Calculated properties

CsK2P (cesium potassium phosphide) (P63mc, No. 186) by r²SCAN+rVV10 → mass density 2.67 g/cm3, ΔE vs. competing phases 21 meV/atom, cohesive energy (E_coh) 1.88 eV atom⁻¹
PdRe2O8 (C2) by vdW-DF3-opt2 → ΔHf -1.41 eV atom⁻¹